First-principles data

## polar orthorhombic (Pca21) ZrO2 with Sr on 6.25% of the cation sites and compensating vacancies on 3.12% of the O sites, (111) film at -2% biaxial strain, one quasi-random Zr30Sr2O62 cell
DFT-PBEsol results
remark: not checked against measurements
mean static relative permittivity at constant strain: 28.8
out-of-plane static dielectric constant at fixed strain: 32.3
average ion-clamped dielectric constant ε∞: 5.36
εa at fixed strain (static, long axis): 23.3
static dielectric constant along b at fixed strain: 26.7
ε33^S (static, polar axis c): 36.4

## cubic ZrN in Fm-3m, vacancy-mediated migration of molybdenum, occupying the Zr lattice site, associated with a missing Zr atom
PBEsol on r²SCAN geometries results
remark: the same calculation in r2SCAN missed its lab check
activation energy of diffusion at a fixed vacancy concentration: 3.94 eV

## substitutional F on the O site in amorphous In-Zn-O (In:Zn = 2:1), site mean, EF set to the CBM, μ values = ½E(F2) and ½E(O2)
DFT-HSE06 results
remark: a learned potential made the glass; not checked against measurements; some sites trap no further electrons
E_f (q = +1): -1.59 eV

## *SiI3N(C(CH3)(NCH3))(CH3) → *Me-amd + *SiI3 on NiSi(111) (Ni/Si-term.), Me-amd: N,N'-dimethylacetamidinate
harmonic transition-state theory on optB88-vdW//rev-vdW-DF2 results
remark: the same calculation in rev-vdW-DF2 missed its lab check on barriers; a lower path, on which other bonds change too, may exist; only an estimate, as no saddle converged
log10 of the reverse rate constant in s⁻¹ at 300 °C, per site at unit coverages: -11.4
common logarithm of the reaction probability per molecule striking the surface from the gas at 300 °C: -3.5

## CH2NCH* -> CH2NC* + H* on IrSi(011) with Si termination, in the b < a < c setting
rev-vdW-DF2 results
remark: this method missed its lab check
reaction barrier measured from the adsorbed reactant: 0.73 eV

## a-HfO2 with an OH site density of 6.7 sites/nm², reaction C11H19O2* + H* → Hthd at a full inhibitor layer of 2,2,6,6-tetramethyl-3,5-heptanedione (enol) (bound by Hthd + OH* → C11H19O2* + H2O; 1.7 per nm²), A = 1.19 nm² per cell
transition-state theory on r²SCAN+rVV10 results
remark: this method missed its lab check on layers' densities and losses; one patch of a glass that a learned potential made
log10 of the rate coefficient for desorption of the gaseous product in s⁻¹ at 250 °C: 9.9

## O vacancy near an interface of the HfO2/SiO2/Si(110) stack, in a-HfO2, 1.5 Å from interface 2, the first SiO2–HfO2 interface, 3-fold Hf-coordinated site
DFT-HSE06 results
remark: one site in one model; this method missed its lab check
defect level for the vertical transition from charge +1 to 0, measured from the silicon valence band edge: 1.70 eV
reorganisation energy released in charge state 0 after vertical charge transition from +1: 0.90 eV
mass-weighted distortion ΔQ (+1/0): 4.3 amu^½ Å

## SiClOCH3 surface species on a NbSi2(10-12) slab with silicon termination
RPBE//rev-vdW-DF2 results
remark: the same calculation in rev-vdW-DF2 missed its lab check
formation energy referenced to gas-phase CH4, H2O, SiH4, HCl and H2: -0.10 eV

## rutile SnO2 in P42/mnm, tin vacancy defect paired with a hydrogen interstitial (Vac_Sn–H_i), charge -2, spin 1/2, about C1 symmetry, nucleus: O with 2 Sn at 2.07 to 2.10 Å, with the most spin
r²SCAN on HSE06 geometries results
remark: in a test radical the isotropic part was over 25% off the all-electron value
isotropic part of the ¹⁷O hyperfine tensor: -99.8 MHz
¹⁷O axial hyperfine parameter b with A∥ = a + 2b: -125 MHz

## the gas-phase reaction Ti(NMe2)3(OiPr) → Ti(NMe2)2(OiPr) + NMe2
a collision-limit estimate on r²SCAN-D4//PBE0-D3(BJ) results
remark: not checked against measurements
upper limit of log10 k∞ (k∞ in s⁻¹) at 200 °C: -14.8
upper limit of log10 k∞ (k∞ in s⁻¹) at 300 °C: -8.7
upper limit of log10 k∞ (k∞ in s⁻¹) at 400 °C: -4.4

## V_O near the a-HfO2/a-InGaZn4O7 interface, a-HfO2 side, 0.2 Å from interface 1, local coordination 2 Hf + 1 Zn
DFT-r2SCAN results
remark: one site in one model; one charge is only metastable; the defect moves or rebonds away from this site; a lower structure may be missing; the same calculation in HSE06 missed its lab check
E(+2/0) − EV, with EV of amorphous InGaZn4O7: 3.62 eV

## gas-phase dissociative electron attachment e⁻ + ZnMe(SMe) → ZnMe⁻ + SMe
CCSD(T)//ωB97X-D3(BJ) results
remark: not checked against measurements
thermochemical threshold Eth(0 K): 2.63 eV

## reactant-side complex on the gas-phase pathway from HfCl4 + Si(OCH3)(OSiH3)3 to Hf(OSi(OSiH3)3)Cl3 + CH3Cl, singlet; second reactant: a molecular model of a methoxy group; surface modeled: silica
r²SCAN-D4//ωB97X-D3(BJ) results
remark: not checked against measurements
ΔH(298 K) relative to separated reactants: -82.9 kJ/mol

## gas-phase dissociative electron attachment e⁻ + GaCl(NEtMe) → GaCl + NEtMe⁻
r²SCAN-D4//ωB97X-D3(BJ) results
remark: not checked against measurements
thermochemical threshold Eth(0 K): 0.34 eV

## gaseous Si(vinyl)F3, name: trifluoro(vinyl)silane
CCSD(T)//ωB97X-D3(BJ) results
remark: not checked against measurements; the ion is at best metastable
anion vertical detachment energy: 0.21 eV

## 4H-SiC in P63mc, interstitial Fe, net spin 2 μB at charge 0 and 1 μB at charge -1
DFT-HSE06 results
remark: such values missed their lab check
Franck–Condon relaxation energy in charge state 0 after a vertical transition from charge state -1: 0.43 eV
mean number of phonons emitted (Huang–Rhys factor) on relaxing in charge state 0 from the charge -1 geometry: 9.6
effective phonon energy at charge 0, 0/-1 configuration coordinate: 38 meV
Franck–Condon relaxation energy in charge state -1 after a vertical transition from charge state 0: 0.45 eV
mean number of phonons emitted (Huang–Rhys factor) on relaxing in charge state -1 from the charge 0 geometry: 10
effective phonon energy at charge -1, 0/-1 configuration coordinate: 38 meV